Formula; Symmetry; System; Functional; Curie point from linear-response theory [K]; experiment
Zn3Fe2SiS8; Pc; transition: Curie; r²SCAN linear response, Monte Carlo; 671; -
ReFeMg2O6; #146; -; r²SCAN linear response, Monte Carlo; 659; -
Co7Mn3Dy2; #164; transition: Curie; r²SCAN linear response, Monte Carlo; 1345; -
L12 MnNi3; Pm-3m; transition: Curie; r²SCAN linear response, Monte Carlo; 1527; Curie temperature = 750 K (Cu3Au type, ordered state)
SnCo5Mn2; #38; transition: Curie; r²SCAN linear response, Monte Carlo; 1378; -
Ni9FeLa2; #71; transition: Curie; r²SCAN linear response, Monte Carlo; 469; -